Bi$_2$IrSc$_4$ (I4/mcm, tetragonal)
functional: r2SCAN+rVV10+SOC
calculated band gap: 0.00 eV

Cu$_2$RhMg (P4/mmm, tetragonal), neutral copper-site vacancy (VCu), 32-atom cell, from the pure elements
functional: r²SCAN
defect formation enthalpy ΔH$_f$: 1.34 eV

FeCaTeO$_6$ (P312, trigonal), neutral calcium self-interstitial (Ca$_{i}$), 27-atom cell
functional: PBEsol+SOC
remark: doubtful
calculated largest eigenvalue gap in the neighborhood of the Fermi level: 0.392 eV

ZrW2MoN2 (P4mm)
functional: GGA-PBEsol
volume per atom: 12.7 Å^3/atom

SnMg$_3$SrN$_4$ (Cm, monoclinic)
functional: PET-OMAD-S (machine-learned potential)
bulk modulus B: 99 GPa

Cu$_3$Pt$_2$Ag$_3$ (C2/m, monoclinic)
functional: GGA-PBEsol
N(E) within ~0.4 eV of E$_F$: 0.365 states/eV per atom
ΔE$_{mix}$ vs. R$\bar{3}$m Pt$_5$Cu$_3$ and R$\bar{3}$m Ag$_5$Cu$_3$: 19.65 meV/atom

AgBS$_2$ (I$\bar{4}$2d, tetragonal)
functional: r²SCAN
E$_{form}$: -0.34 eV atom⁻¹

MgCu2-type Pt$_2$Yb, substitutional gold on the platinum site (AuPt), 1 in 16
functional: rMS-RPBEl
remark: doubtful
N(E) within ~0.4 eV of E$_F$: 0.588 states/eV per atom

Sr2RuCo3Ge4 (C222), Au substituting for Co (site 2 of 3), 1 in 9
functional: r²SCAN
N(E) within ~0.4 eV of E$_F$: 0.517 states/eV per atom
degree of spin polarisation around E$_F$: -0.67 %
M$_{tot}$ per cell: 3.313 μ_B
maximum atom-resolved spin moment: 1.223 μ_B

ZrHfS$_3$Te (P2/m, monoclinic), substitutional antimony on the hafnium site (SbHf) (4-fold site), 1 in 4
functional: r2SCAN+D3(BJ)
a: 6.524 Å
lattice parameter b: 3.734 Å
c lattice constant: 12.59 Å
mean dopant–neighbour distance over the 4 closest atoms: 2.647 Å
change in average atomic volume: 1.888 %

Mg2Cd2S3Te (P3m1), Sb substituting for Te, 1 in 4
functional: vdW-DF-cx
remark: doubtful: it includes the strain energy of another functional's geometry
substitutional energy: 1.21 eV

SrScCuTe3 (Cmcm), (110) surface, 4.0 Å film
functional: r2SCAN+rVV10
electron affinity (EA): 3.86 eV

MoNbSi$_2$C$_4$ (P3m1, trigonal), substitutional tantalum on the molybdenum site (TaMo), 1 in 4
functional: HSE06
substitutional energy: -1.51 eV

Y6Al2O (Fm-3m), (111) surface, 10.9 Å film
functional: GGA-PBEsol
γ$_{surf}$: 1.21 J m⁻²

AlCuAuMn (F$\bar{4}$3m, cubic)
functional: PBEsol+DMFT
largest lasting magnetic moment of any d shell in the paramagnetic regime: 3.491 μ_B
largest instantaneous d-electron local moment: 3.630 μ_B

Sc$_4$GeTe$_4$ (C2/m, monoclinic)
functional: GGA-PBEsol
volume per atom: 25.5 Å^3/atom